| Crystal | Symmetry | Theory | Lattice constant a [Å] | Lattice constant b [Å] | Density [g/cm³] | Mean distance to the nearest neighbour [Å] | Β of the conventional cell [°] | Shortest distance from Fe to its first shell of neighbours [Å] |
|---|---|---|---|---|---|---|---|---|
| FeMnLi2O4 | P2, monoclinic | GGA-PBEsol | 2.862 | 5.902 | 4.522 | 1.970 | 90.45 | 1.906 |